{"compound": "diamond cubic Si", "space_group": "Fd-3m", "system": "Rh on Si's site, charge 0, spin 1/2, about C3v symmetry, nucleus: Si with 1 Rh at 2.34 Å and 3 Si at 2.34 Å, with the most spin", "method": "PBEsol on HSE06 geometries", "remark": "sensitive to the k-mesh; the isotropic part lacks core polarization", "isotropic ²⁹Si hyperfine coupling a [MHz]": -36.9, "axial ²⁹Si hyperfine coupling b (A∥ = a + 2b) [MHz]": -20.9}